the reaction MoO(NH3)Cl* → MoO(HCl)(NH2)* on Mo/N-terminated β-Mo2N(001)
functional: RPBE//rev-vdW-DF2
remark: this method puts whole depositions too far uphill
surface reaction energy ΔE, each adsorbate in its own cell: 2.17 eV

H interstitial in an amorphous In-Ga mixed oxide (In:Ga = 2:1 by moles of metal)
functional: HSE06
remark: a learned potential made the glass; not checked against measurements
site-to-site standard deviation of the minimum single-hop proton migration barrier to another O, q = +1: 0.26 eV

cyclo[C(CH3)CH2CH2CH2CH2]_ads → cyclo[C(CH3)CH2CH2CH2CH]_ads + H_ads at the rhodium (111) surface
functional: harmonic transition-state theory on RPBE//rev-vdW-DF2
decadic logarithm of the forward rate coefficient in s⁻¹ at 200 °C: 11.5
decadic logarithm of the forward rate coefficient in s⁻¹ at 300 °C: 11.7
decadic logarithm of the forward rate coefficient in s⁻¹ at 400 °C: 11.9
log10 of the reverse rate constant in s⁻¹ at 300 °C, per site at unit coverages: 6.8

a free-standing (011) film of 8 cation layers cut from monoclinic (P21/c) HfO2, with 1 H2O taken up on each face per 37 Å² cell
functional: r2SCAN+rVV10
remark: not checked against measurements; sensitive to the arrangement of H; the k-mesh can miss a band edge
ionisation energy (mean of both faces): 6.22 eV
electron affinity averaged over both surfaces: 1.54 eV
computed band gap (counting any surface states): 4.7 eV

gas-phase Pt(O2CH)⁺ production via e⁻ + Pt(O2CH)2 → Pt(O2CH)⁺ + O2CH + 2e⁻
functional: r2SCAN-D4//ωB97X-D3(BJ)
remark: not checked against measurements
thermochemical threshold at 0 K: 13.17 eV

fragmentation of an isolated TiO(OH) molecule into TiO⁻ and OH upon electron attachment
functional: r2SCAN-D4//ωB97X-D3(BJ)
remark: not checked against measurements
thermochemical threshold at 0 K: 3.60 eV

clean W(110) surface, reaction [C2H3O2]* + MoCl5 → Cl* + [C2H3O2]MoCl4* at a full inhibitor layer of acetic acid (bound by AcOH → C2H3O2* + ½ H2; 7.4 per nm²), less one molecule per cell,, 1.48 nm² supercell
functional: rev-vdW-DF2//r2SCAN+rVV10
remark: not checked against measurements; from a constrained structure, not a true saddle; the true top may be higher
transition-state energy relative to the separated reactants: 1.51 eV

the reaction Zn(C2H5)* + H* → Zn* + C2H6* on Ni(111)
functional: RPBE//rev-vdW-DF2
remark: this method puts whole depositions too far uphill
surface reaction energy ΔE, each adsorbate in its own cell: 0.02 eV

surface reaction NH3* + Cl* → NH2* + HCl* on the Si-terminated (112) surface of tetragonal MoSi2
functional: rev-vdW-DF2
nitrogen-hydrogen distance in the activated complex (bond being broken): 2.88 Å
H–Cl distance in the transition state, forming bond: 1.30 Å
ν‡ (magnitude of the imaginary frequency, fixed slab): 240 1/cm
net atomic Bader charges summed over the adsorbate in the transition state: -0.77 e
change in forward activation energy on including zero-point energy: -0.18 eV

Pd2Tl [Pnma, orthorhombic], relaxed using the r2SCAN functional, b the shortest axis and c the longest
functional: r2SCAN
ρ₀λ product along a (constant mean free path approximation): 30.8 ×10⁻¹⁶ Ω m²
ρ₀λ product along b (constant mean free path approximation): 12.5 ×10⁻¹⁶ Ω m²
resistivity–mean free path product for transport along c, constant-λ approximation: 10.6 ×10⁻¹⁶ Ω m²
resistivity × mean free path (constant MFP, based on direction-averaged conductivity): 14.5 ×10⁻¹⁶ Ω m²

amorphous In-Ga-Zn oxide (In:Ga:Zn = 2:1:2), O atom (bonded to 2 In and 1 Zn; to 3 In and 1 Zn without the defect; 3.86 Å from the defect) at an O vacancy holding one H (charge +1; as H on metal; the missing O was bonded to 1 In, 1 Ga and 2 Zn; nearest metals Zn at 2.0 Å, Zn at 2.0 Å, Ga at 2.2 Å, In at 2.9 Å and Zn at 3.1 Å)
functional: r2SCAN
remark: not checked against measurements; a learned potential made the glass; includes a lasting rearrangement of the glass; without the cell's charged background, about 0.2 eV higher per unit of positive charge; with the core hole its sign may differ
initial-state oxygen 1s core-electron binding energy minus its mean value in the film without defects: -0.58 eV
initial-state O 1s core-level shift (CLS) from the same atom's binding energy in the pristine structure: -0.44 eV

MgCl2(10-14), reaction MgBr* + Cl* + HBr(g) → MgBr2* + HCl(g) at a top Mg atom (originally bonded to 5 Cl), 1.56 nm² cell
functional: HSE06-D3(BJ)//r2SCAN+rVV10
remark: not checked against measurements
ΔE of ligand uptake: -0.07 eV